With r2SCAN+rVV10, we obtain for ordered AgI0.75Br0.25 [I-42m] a second-order elastic constant C11 of 34.9 GPa, a second-order elastic constant C12 of 32.0 GPa, a second-order elastic constant C13 of 31.9 GPa, a second-order elastic constant C33 of 35.1 GPa, a second-order elastic constant C44 of 5.4 GPa and a second-order elastic constant C66 of 5.4 GPa. Calculations on barium orthogermanate [P21/c] with r²SCAN yield a second-order elastic constant C46 of -3.3 GPa. Calculations on Sr3MoO6 [C2/m] with r²SCAN yield a second-order elastic constant C44 of 60.3 GPa, a second-order elastic constant C55 of 56.3 GPa, a second-order elastic constant C66 of 9.4 GPa, a second-order elastic constant C15 of 5.5 GPa, a second-order elastic constant C25 of -10.5 GPa and a second-order elastic constant C35 of -25.7 GPa. With r2SCAN+rVV10, we obtain for C10H16CdN2O4S4 [P-1] a second-order elastic constant C24 of -2.8 GPa, a second-order elastic constant C25 of 0.9 GPa, a second-order elastic constant C26 of -1.8 GPa, a second-order elastic constant C34 of -3.6 GPa, a second-order elastic constant C35 of -2.3 GPa and a second-order elastic constant C36 of 1.7 GPa.